| Formula | Symmetry | Case | Method | Remark | Defect formation energy [eV] |
|---|---|---|---|---|---|
| ordered Ba0.75Ca0.25FCl | #107 | point defect V_Cl[0] (13-fold site), 24-atom cell, from the pure elements | GGA-PBE | - | 4.40 |
| MoReS3Se | #156 | point defect S_Se[0], 24-atom cell, from the pure elements | PBE+D3(BJ) | doubtful: the reference from which the result counts may be unsound | -1.22 |
| Sn2Ge3Si7 | #156 | point defect Ge_Si[0] (site 7 of 7), 36-atom cell, from the pure elements | r²SCAN | - | -0.05 |
| TlGaPAs | #160 | point defect As_Ga[0], 28-atom cell, from the pure elements | GGA-PBEsol | - | 1.78 |